Calculated properties

SrV2O5 (space group Pmmn), Fe substituting for V, 1 in 8 | r²SCAN+rVV10 (remark: doubtful: the moment doesn't fit the electron count, so bands are partly filled on this k-mesh) | total spin magnetic moment of the cell: 3.511 Bohr magnetons | maximum spin magnetic moment on a single atom: 3.672 Bohr magnetons
Cu6 La1 Si2 (space group P4/mmm), antimony atom occupying a silicon lattice site, 12.5% Sb substitution | DFT (r2SCAN) | average DOS within approximately ±0.4 eV of the Fermi level: 0.354 states/eV per atom
Cd1 Hg2 S2 Se1 (space group C2), neutral mercury self-interstitial, 24-atom host supercell | PBEsol0 | calculated largest gap near EF: 1.553 eV | calculated HOMO-LUMO gap: 1.553 eV
Ag1 Rb2 Se4 V1 (100) (space group Fddd), slab thickness = 4.4 Å | r²SCAN+rVV10 | conduction band minimum below the vacuum level: 3.9 eV